Computed values

r2SCAN molecular dynamics run on Si3N4, recoiling N atom, β-Si3N4 structure, on a threefold axis, bonded to 3 Si, 182-atom cell at 0 K, kicked about 3° off [10-10], 6° from pointing at a bonded neighbour, on a line that passes 0.2 Å from the Si atom 1.7 Å ahead, one trajectory after a recoil of 46.9 eV finished: potential energy over the perfect crystal's (at 26.35 fs) = 24.73 eV, potential energy over the perfect crystal's (at 39.68 fs) = 32.34 eV, potential energy over the perfect crystal's (at 59.2 fs) = 35.73 eV, potential energy over the perfect crystal's (at 88.4 fs) = 30.76 eV, potential energy over the perfect crystal's (at 129.92 fs) = 25.47 eV, potential energy over the perfect crystal's (at 194.41 fs) = 22.96 eV
HSE06 on r2SCAN geometries run on Si2N2O, recoiling O atom, sinoite structure, axes c < b < a, bonded to 2 Si, 200-atom cell at 0 K, kicked about 3° off the line of one of its bonds, towards that neighbour, 3° from pointing at a bonded neighbour, 84° from the c axis, on a line that passes 0.1 Å from the Si atom 1.6 Å ahead, one trajectory after a recoil of 51.4 eV (remark: not checked against measurements; the pseudopotentials are a few % off in the closest collision) finished: potential energy over the perfect crystal's (at the trajectory's highest frame) = 41.50 eV
PBEsol on r2SCAN geometries run on gallium(III) antimonide (GaSb) [F-43m], Sb PKA, E_recoil = 13.1 eV, single run, T = 0 K, N = 144 atoms, CN = 4 (Ga), PKA direction [0.75 0.4 1], 54° off the PKA→Ga bond vector, impact parameter b = 1.4 Å to Sb 4.1 Å ahead (remark: not checked against measurements) finished: potential energy over the perfect crystal's (at the trajectory's highest frame) = 9.72 eV